{"formula": "hydroxylated monoclinic HfO₂(1̄11) surface with terminal and bridging OH densities of 2.3 and 2.3 nm⁻², respectively", "case": "reaction O-H* + Cu(acac)2 → O-Cu(acac)* + Hacac (first ligand exchange), 1.31 nm² cell", "xc": "r2SCAN+rVV10", "remark": "crowded by its periodic images", "ΔE_ZPE of the intrinsic activation barrier (adsorbed state → TS) [eV]": 0.00, "ZPE contribution to the saddle-point energy relative to the separated reactants [eV]": 0.00}